When ordered HfS₁.₅Se₀.₅ (P3m1, No. 156) is calculated with B3LYP, the theoretical band gap is 1.74 eV. We ran PBEsol on NiRuGe₂ (Pmc2₁, No. 26) and found that its volume is 13.8 Å³ per atom.